Simulation summary

[r²SCAN] amorphous oxide with a metal composition of In:Ga:Zn = 3:1:1, O atom (bonded to 4 In; 3.42 Å from the defect) at an O vacancy (charge +2; the missing O was bonded to 4 In; nearest metals In at 2.3 Å, In at 2.4 Å, In at 2.5 Å, In at 2.6 Å and In at 3.6 Å) (remark: not checked against measurements; a learned potential made the glass; without the cell's charged background, about 0.2 eV higher per unit of positive charge; with the core hole its sign may differ): initial-state O 1s binding-energy shift (relative to its element's mean in the defect-free film) = 0.33 eV, initial-state O 1s binding-energy shift (relative to the same atom without the defect) = 0.30 eV
[r²SCAN] amorphous In-Zn oxide (In:Zn = 1:1), O atom (neighbours Zn at 1.96 Å (which has 4 O), In at 2.08 Å (6 O), In at 2.17 Å (5 O), Zn at 2.31 Å (5 O); 2.68 Å from the defect) at an O vacancy (charge 0; the missing O was bonded to 2 In and 1 Zn; nearest metals In at 1.7 Å, Zn at 1.7 Å, In at 1.8 Å, Zn at 3.4 Å and Zn at 3.5 Å) (remark: not checked against measurements; a learned potential made the glass; with the core hole its sign may differ): initial-state O 1s binding-energy shift (relative to its element's mean in the defect-free film) = -0.17 eV, initial-state O 1s binding-energy shift (relative to the same atom without the defect) = 0.23 eV
[r²SCAN] amorphous InGaZnO4, O atom (bonded to 1 In, 1 Ga and 2 Zn; 3.42 Å from the defect) at an O vacancy (charge 0; the missing O was bonded to 1 Ga and 2 Zn; nearest metals Zn at 1.6 Å, Ga at 1.7 Å, Zn at 1.8 Å, Zn at 2.7 Å and Zn at 3.3 Å) (remark: not checked against measurements; a learned potential made the glass; with the core hole its sign may differ): initial-state O 1s binding-energy shift (relative to its element's mean in the defect-free film) = 0.77 eV, initial-state O 1s binding-energy shift (relative to the same atom without the defect) = -0.12 eV
[r²SCAN] amorphous In-Zn oxide (In:Zn = 5:1), interstitial H (charge -1; with two electrons trapped on metals) (remark: not checked against measurements; a learned potential made the glass; without the cell's charged background, about 0.2 eV higher per unit of positive charge; with the core hole its sign may differ; most sites may ionize in a larger cell; most sites include a lasting rearrangement of the glass; most sites are probably less stable than at charge +1): initial-state O 1s binding-energy shift (averaged over the O other than a hydroxyl's within 4 Å of the defect, relative to the same atoms without it, mean over 8 sites) = -0.07 eV, initial-state O 1s binding-energy shift (averaged over the O other than a hydroxyl's within 4 Å of the defect, relative to the same atoms without it, lowest of 8 sites) = -0.14 eV, initial-state O 1s binding-energy shift (averaged over the O other than a hydroxyl's within 4 Å of the defect, relative to the same atoms without it, highest of 8 sites) = 0.00 eV
[r²SCAN] amorphous oxide with a metal composition of In:Ga:Zn = 2:1:3, O atom (bonded to 2 In and 1 Zn; to 3 In and 1 Zn without the defect; 2.72 Å from the defect) at an O vacancy (charge 0; the missing O was bonded to 1 In and 2 Zn; nearest metals In at 1.2 Å, Zn at 2.3 Å, Zn at 2.4 Å, In at 3.0 Å and Zn at 3.1 Å) (remark: not checked against measurements; a learned potential made the glass; includes a lasting rearrangement of the glass; with the core hole its sign may differ): initial-state O 1s binding-energy shift (relative to its element's mean in the defect-free film) = 0.28 eV, initial-state O 1s binding-energy shift (relative to the same atom without the defect) = 0.06 eV
[r²SCAN] a-InGaO (In:Ga = 1:1), O atom (bonded to 2 In and 1 Ga; to 3 In and 1 Ga without the defect; 3.96 Å from the defect) at interstitial H (charge -1; as a hydroxyl; nearest metals In at 2.4 Å, Ga at 2.5 Å, In at 2.5 Å, In at 2.7 Å and Ga at 3.0 Å) (remark: not checked against measurements; a learned potential made the glass; metals trap two of the electrons, and in HSE06 such forms are almost never as stable as charge +1; includes a lasting rearrangement of the glass; without the cell's charged background, about 0.2 eV higher per unit of positive charge; with the core hole its sign may differ): initial-state O 1s binding-energy shift (relative to its element's mean in the defect-free film) = -0.18 eV, initial-state O 1s binding-energy shift (relative to the same atom without the defect) = -0.45 eV
[r²SCAN] a-GaZnO (Ga:Zn = 5:1), O atom (bonded to 2 Ga and 1 Zn; to 3 Ga and 1 Zn without the defect; 2.02 Å from the defect) at interstitial H (charge -1; as a hydroxyl; nearest metals Ga at 2.4 Å, Ga at 2.6 Å, Ga at 2.6 Å, Ga at 2.8 Å and Zn at 2.8 Å) (remark: not checked against measurements; a learned potential made the glass; it may ionize in a larger cell; metals trap two of the electrons, and in HSE06 such forms are almost never as stable as charge +1; includes a lasting rearrangement of the glass; without the cell's charged background, about 0.2 eV higher per unit of positive charge; with the core hole its sign may differ): initial-state O 1s binding-energy shift (relative to its element's mean in the defect-free film) = -0.16 eV, initial-state O 1s binding-energy shift (relative to the same atom without the defect) = -1.10 eV
[r²SCAN] amorphous In-Ga-Zn oxide (In:Ga:Zn = 2:2:1), O atom (bonded to 2 In and 1 Zn; to 3 In and 1 Zn without the defect; 1.81 Å from the defect) at interstitial H (charge -1; as a hydroxyl; nearest metals In at 2.5 Å, Zn at 2.5 Å, In at 2.9 Å, Zn at 3.0 Å and In at 3.2 Å) (remark: not checked against measurements; a learned potential made the glass; metals trap two of the electrons, and in HSE06 such forms are almost never as stable as charge +1; includes a lasting rearrangement of the glass; without the cell's charged background, about 0.2 eV higher per unit of positive charge; with the core hole its sign may differ): initial-state O 1s binding-energy shift (relative to its element's mean in the defect-free film) = -0.58 eV, initial-state O 1s binding-energy shift (relative to the same atom without the defect) = -0.58 eV